{"formula": "the aqueous cleavage of the Si-N bond of Si(NH2)2F-NHSiH3 (a cluster model of silicon nitride) by water", "case": "1 further explicit water, in pure water, an alternative to the lowest path found, associative path", "xc": "DLPNO-CCSD(T)/CBS//B3LYP-D4 plus ωB97M-V/SMD solvation", "remark": "this method missed its lab check; ωB97M-V's Si-N barriers are far below those from measured etch rates", "maximum Gibbs energy rise from the reactants or any minimum to a later transition state at 25 °C [kJ/mol]": 84.1}
{"formula": "Y–O bond cleavage in YF₂(H₂O)-OY(OH)₂(H₂O) (a cluster model of Y₂O₃) by HF in aqueous solution", "case": "microsolvated by 3 additional H2O, etchant at 1 M, associative route (new group binds the metal first), not the lowest identified", "xc": "PBE0-D3(BJ)/SMD//B3LYP-D4", "remark": "this method missed its lab check; the metal has fewer neighbors than in many solids, so may react far more easily than its film; the metal may hold too few waters; ωB97M-V's barriers on metals are below measured ones; forms with a further bridge, which can be much lower, were left out", "maximum Gibbs energy rise from the reactants or any minimum to a later transition state at 25 °C [kJ/mol]": 39.0}